Computed values

crystal & system & method & remark & segregation energy relative to a substitutional site in bulk TiSi2 (negative = favorable segregation) [eV] \\
\hline
Mo_Ti at the (113) twin boundary in C54 TiSi2 & substituting for Ti 3.5 Å from the boundary plane, one solute atom per 0.72 nm², with a the shortest axis and c the longest & DFT (r2SCAN) & not checked against measurements & 0.12 \\